15R-zinc monosulfide by r²SCAN's bands fitted to HSE06's (with spin-orbit coupling) -> input bandgap (HSE06+SOC) 3.49 eV
orthorhombic Li2PtO2 [Immm, orthorhombic] by r²SCAN's bands fitted to HSE06's (with spin-orbit coupling) -> input bandgap (HSE06+SOC) 3.48 eV
orthorhombic Ta2Pd3Se8 [Pbam, orthorhombic] by r²SCAN's bands fitted to HSE06's (with spin-orbit coupling) -> input bandgap (HSE06+SOC) 1.24 eV
orthorhombic ordered Sn0.5Ge0.5O2 [Cmmm, orthorhombic] by r²SCAN's bands fitted to HSE06's (with spin-orbit coupling) -> input bandgap (HSE06+SOC) 2.97 eV